Computed values

crystal, symmetry, system, functional, remark, semilocal electron affinity [eV], semilocal ionisation energy [eV]
Mn2Ti3O8, C2/m, (100) face, r2SCAN+U+rVV10, about 1.2 eV more on a face of like energy, 2.81, 4.98